Computed values

formula; system; theory; remark; initial-state ΔBE(O 1s) vs. the O mean in the defect-free film [eV]; initial-state O 1s core-level binding energy shift relative to the same atom in the defect-free structure [eV]
amorphous InGaZnO4 with a low mass density of 5.24 g cm⁻³; "O atom (bonded to 3 In and 1 Ga; to 3 In without the defect; 3.94 Å from the defect) at interstitial H (charge -1; as a hydroxyl; nearest metals Zn at 2.5 Å, In at 2.7 Å, In at 2.9 Å, Zn at 3.0 Å and In at 3.4 Å)"; r2SCAN; "not checked against measurements; a learned potential made the glass; the structure isn't a minimum in HSE06; it may ionize in a larger cell; metals trap two of the electrons, and in HSE06 such forms are almost never as stable as charge +1; without the cell's charged background, about 0.2 eV higher per unit of positive charge; with the core hole its sign may differ"; -0.34; -0.01